With r2SCAN molecular dynamics, we obtain for one impact of a neutral 25 eV Ar atom on m-HfO₂(1̄11) fluorinated to 18.3 F atoms/nm² (incident at 30° from the normal, on a line that passes 1.72 Å from F 1.0 Å above the top and 1.09 Å from Hf 0.5 Å below the top, slab at 0 K, depths below the host's highest atom, negative above it) (remark: one trajectory, not a mean) a gain in potential energy (at 34.3 fs) of 9.79 eV, a gain in potential energy (at 40.3 fs) of 10.53 eV, a gain in potential energy (at 63.5 fs) of 11.60 eV, a gain in potential energy (at 95.8 fs) of 13.40 eV, a gain in potential energy (at 149.5 fs) of 11.53 eV and a gain in potential energy (at 185.5 fs) of 9.42 eV.
With r2SCAN molecular dynamics, we obtain for one impact of a neutral 25 eV Ar atom on amorphous SiO₂ grafted with 4.1 Si-CH₃ per nm² (impinging normally, impact parameters 1.54 Å (O, 3.2 Å below the top) and 1.40 Å (O, 5.8 Å below the top), slab 0 K, depth below the host's uppermost atom, negative if above) (remark: the total energy wasn't well conserved; one trajectory, not a mean; a learned potential made the glass) a gain in potential energy (at 1.2 fs) of -0.02 eV, a gain in potential energy (at 7.1 fs) of -0.02 eV, a gain in potential energy (at 13 fs) of -0.03 eV, a gain in potential energy (at 18.9 fs) of -0.04 eV, a gain in potential energy (at 24.8 fs) of -0.02 eV and a gain in potential energy (at 30.7 fs) of 0.18 eV.
Calculations on the recoil ejection of H from the surface of hydrogen-terminated silicon (100)-(2×1) with singly capped dimer atoms, modified by adding 3.4 × 10¹⁴ cm⁻² of HF (3.707 eV primary knock-on atom H, 1.92 Å deeper than the outermost atom, 1 H–Si bond to the slab, directed along the normal toward vacuum, 1.18 nm² cell, 0 K, one simulation) with r2SCAN molecular dynamics yield a gain in potential energy (at 2.14 fs) of 1.11 eV, a gain in potential energy (at 4.95 fs) of 2.50 eV, a gain in potential energy (at 9.2 fs) of 3.12 eV, a gain in potential energy (at 15.29 fs) of 3.38 eV and a gain in potential energy (at 23.26 fs) of 3.49 eV.
Calculations on the recoil ejection of GeH from the surface of Ge(100)-(2×1):OH,H (one OH and one H per dimer, same-side OH ordering along the row) (individual trajectory after a 8.223 eV surface-normal kick toward the vacuum on GeH as a whole, linked to the slab by 3 Ge–Ge bonds, its Ge located 2.12 Å below the uppermost atom, 1.28 nm² cell at 0 K) with r2SCAN molecular dynamics yield a gain in potential energy (at 124.71 fs) of 5.56 eV, a gain in potential energy (at 154.81 fs) of 6.12 eV and a gain in potential energy (at 187.88 fs) of 6.09 eV.